Simulation summary

Q: What does PBE0-D3(BJ) on r2SCAN+rVV10 geometries give for one N2 molecule in glassy SiO₂ (lowest-energy interstitial site of one cell, centre 3.22 Å from the nearest pristine host atom, shortest contact with the host N···O 3.15 Å) (remark: not checked against measurements; a learned potential made the glass)?
A: The solution energy E_sol (gas-phase reference, negative = bound) is -0.32 eV.

Task: estimate the detailed balance with unit sticking on optB88-vdW//rev-vdW-DF2 result for SiF2 adsorbed on Mo(321) (remark: the same calculation in rev-vdW-DF2 missed its lab check on binding energies).
Answer: log10(k_des/s⁻¹) at 200 °C -12.8, log10(k_des/s⁻¹) at 300 °C -7.7 and log10(k_des/s⁻¹) at 400 °C -4.1

Task: estimate the HSE06-D3(BJ)//r2SCAN+rVV10 result for the reaction N-H* + MoCl5 → N-MoCl4* + HCl on amorphous Si₂N₂O with surface coverages of 1.7 nm⁻² for NH₂, 3.4 nm⁻² for OH and 3.4 nm⁻² for NH (slab cell with a surface area of 1.18 nm²) (remark: r2SCAN+rVV10 missed its lab check on barriers; includes a surface proton's move; its edge-sharing tetrahedra may be unusually reactive; one patch of a glass that a learned potential made; the slab has a lower form).
Answer: energy barrier with respect to the adsorbed state 1.01 eV

Q: What does dielectric-dependent range-separated hybrid r2SCAN give for vanadium on Mo's site beside O on S's site in free-standing monolayer 2H-MoS2?
A: The thermodynamically stable charge state with the Fermi level at mid-gap is -1 e, the maximum stable charge state is 1 e and the lower limit of the stable charge-state range is -1 e.

Task: estimate the r2SCAN+rVV10//rev-vdW-DF2 result for the reaction cyclo[C(CH2CH3)(SiI)CHCHCHCH]* → cyclo[C(CH2CH3)(Si)CHCHCHCH]* + I* on Si-terminated CoSi2(111) (remark: not checked against measurements).
Answer: ΔE of reaction with adsorbates at infinite separation -0.52 eV

Q: What does DD-r2SCAN + one-dimensional multiphonon theory with HSE06 coupling give for Ti at the Hf position in monoclinic hafnium dioxide [P2₁/c] (net spin moment: 0 μB for charge 0, 1 μB for charge -1) (remark: such values missed their lab check badly, and real capture can be far faster)?
A: The electron-capture cross section of the 0 charge state at 300 K, direct multiphonon process is 1.4e-18 cm².

Task: estimate the rev-vdW-DF2 result for atomic Si adsorbed on Co/Si-terminated CoSi(100) precovered with 14.1 Si per nm² (lateral cell area: 1.56 nm²) (remark: this method missed its lab check on clean surfaces; an adsorbed state may be short-lived).
Answer: formation energy relative to SiH₄(g) and H₂(g) 0.00 eV

Task: estimate the HSE06 on r2SCAN geometries result for a Ga atom (bonded to 4 O; 3.67 Å from the defect) at an O vacancy (charge 0; the missing O was bonded to 3 In and 1 Ga; nearest metals In at 2.0 Å, Ga at 2.0 Å, In at 2.2 Å, In at 2.5 Å and Zn at 3.5 Å) in low-density a-InGaZnO₄ model with ρ = 4.75 g·cm⁻³ (remark: such values missed their lab check; a learned potential made the glass; the sign means little, as η is near 1).
Answer: ⁷¹Ga NMR quadrupolar coupling parameter C_Q 24.2 MHz

Q: What does transition-state theory on r2SCAN+rVV10 give for (cyclopentadienyl)tris(dimethylamido)hafnium adsorbed on a full inhibitor layer of butylamine (bound by BuNH2 → C4H10N* + ½ H2; 2.5 per nm²), less one molecule per cell, on pristine Ru(0001) (in-plane cell area 1.57 nm², pressure of the gas 10 Pa) (remark: not checked against measurements; with estimated vibrations)?
A: The log10 of the equilibrium fractional coverage by the intact molecule at 250 °C, ignoring reactions is -0.2.

Q: What does HSE06 on r2SCAN geometries give for an O atom (bonded to 1 In and 3 Zn; 2.89 Å from the defect) at an O vacancy holding two H (charge +2; as one H on metal and a hydroxyl; the missing O was bonded to 3 In and 1 Zn; nearest metals In at 2.0 Å, Zn at 2.1 Å, In at 2.3 Å, In at 2.7 Å and Ga at 3.1 Å) in amorphous phase of In-Ga-Zn-O with 4:2:3 cation stoichiometry (remark: such values missed their lab check; a learned potential made the glass)?
A: The ¹⁷O QCC (C_Q) is 2.27 MHz.

Task: estimate the rev-vdW-DF2 result for the band of the bend of NH bonded to Al and Hf (the higher in wavenumber of 2 such; one mode per cell) at the reacting site after the step N-H* + Hf(NEtMe)4 → N-Hf(NEtMe)3* + HNEtMe on AlN(10-10), with one NH2 on each top Al and one H on each top N (0.9 nm² cell) (remark: not checked against measurements; the product may have lower forms).
Answer: IR intensity per cell with the field normal to the surface 59 km/mol

Q: What does LDA give for m-Hf₀.₅Zr₀.₅O₂ (space group P21/c) with substitutional Gd at 12.5% and Si at 6.25% of cation sites plus charge-compensating vacancies at 3.12% of O sites (σ = 0, single SQS configuration, Hf₁₃Zr₁₃Gd₄Si₂O₆₂) (remark: not checked against measurements; 4f levels left out)?
A: The computed bandgap energy (counting any defect levels) is 3.57 eV.

Q: What does r2SCAN on rescaled PBEsol geometries give for a freestanding 1.2-nm-thick (110)-oriented thin film of cobalt aluminide [Pm3̄m] (6 atomic layers thick, top surface covered by an ordered fluorine overlayer at 8.9 atoms nm⁻²) (remark: not checked against measurements)?
A: The [E(slab + n F) − E(slab) − (n/2) E(F₂)]/n without ZPE is -3.92 eV.

Task: estimate the LDA result for perovskite SrHfO₃ with 2 Ta substituting for Hf and 1 Sr vacancy per 8 formula units (lowest-energy config. found, stress = 0, SG P1, pseudocubic a ≤ b ≤ c) (remark: not checked against measurements; the cell is polar, so this may be a frozen ferroelectric's response; includes local shifts around the defects).
Answer: ionic dipole moment per unit volume from formal charges 3.9 μC/cm2

Task: estimate the ωB97M-V//ωB97X-D3(BJ) result for gaseous (CH3)2NCH2CHCH3 (remark: not checked against measurements).
Answer: adiabatic ionisation energy to the rearranged cation 4.78 eV

Q: What does LAK on r2SCAN geometries give for interstitial H (charge 0; as H on metal; nearest metals Zn at 1.8 Å, Ga at 2.8 Å, Zn at 2.9 Å, Zn at 3.0 Å and Zn at 3.2 Å) in amorphous phase of In-Ga-Zn-O with 1:3:6 cation stoichiometry (remark: not checked against measurements; a learned potential made the glass; the structure isn't a minimum in HSE06; this form is never the stable one in HSE06)?
A: The standard deviation of the full EPR spectrum due to In, Ga and H hyperfine splittings is 20.4 mT, the residual In, Ga and H hyperfine-induced ESR width without the dominant nucleus (SD of the full spectrum about its centre) is 1.2 mT and the participation ratio P of the spin distribution (~150-atom cell, whole cell = 1) is 0.029.